| Crystal | Space group | System | Method | Result |
|---|---|---|---|---|
| hexagonal LiMo3Te3 | P63/m, #176 | - | r2SCAN | theoretical density 6.70 g/cc; E_coh 4.06 eV atom⁻¹ |
| orthorhombic SrAuOBr | Cmcm, #63 | - | PBE | volume per atom 27.1 A^3/atom |
| rock-salt yttrium monotelluride | Fm-3m, #225 | - | PBE | net spin moment 0.00 μB per atom |
| orthorhombic Mg3ZnS4 | Cmmm, #65 | - | r2SCANh | calculated band gap 2.42 eV |
| triclinic Rb2SbBrCl4 | P1, #1 | - | r2SCAN+rVV10 | formation energy -1.65 eV atom⁻¹ |
| cubic cesium magnesium ferrocyanide (Cs2MgFe(CN)6) | Fm-3m, #225 | spin-paired calculation | r2SCAN+rVV10 | volume per atom 17.2 A^3/atom |
| monoclinic NaB2F7 | Cc, #9 | - | PBE | theoretical density 1.94 g/cc; energy relative to the most stable decomposition products 10 meV per atom; E_coh 5.06 eV atom⁻¹ |
| monoclinic Mg2PN3 | Cc, #9 | - | r2SCAN | net spin moment 0.00 μB per atom |
| orthorhombic YAgSe2 | P212121, #19 | - | r2SCAN | formation energy -1.43 eV atom⁻¹ |
| tetragonal CdB2S4 | I-4, #82 | - | PBE | calculated band gap 2.60 eV |
| monoclinic Rb2V2O3S2 | C2/m, #12 | - | r2SCAN+rVV10 | formation energy -1.99 eV atom⁻¹ |
| monoclinic Rb3Cu3Co2S6 | C2, #5 | - | r2SCAN | volume per atom 21.4 A^3/atom |